First-principles data

* MnCoIrSn (F-43m): r2SCAN volume per atom 15 A^3/atom
* BaSr$_{2}$CrF$_{8}$ (P-1): r2SCAN+U elastic stiffness constant C$_{44}$ 24.6 GPa, elastic stiffness constant C$_{55}$ 26.6 GPa, elastic stiffness constant C$_{66}$ 27.0 GPa, elastic stiffness constant C$_{14}$ 1.0 GPa, elastic stiffness constant C$_{15}$ -2.4 GPa, elastic stiffness constant C$_{16}$ 5.4 GPa
* Na$_{2}$HgO$_{2}$ (I4/mmm): r2SCAN shifted to the HSE06 gap threshold energy for direct absorption of 1 per micrometer 3.75 eV, calculated offset of the absorption onset above the band gap 0.80 eV, threshold energy for direct absorption of 10 per micrometer 4.11 eV, α$_{direct}$ at λ = 589 nm 0.00 per μm, ideal PCE at 0.5 μm absorber thickness (direct transitions only) 0.9 %
* Nb$_{2}$RuZn$_{3}$ (P6$_{3}$/mmc): r2SCAN width of the hyperbolic region 0.00 eV, absorptive part ε$_{2}$ of the interband dielectric function averaged from 800 to 2500 nm 58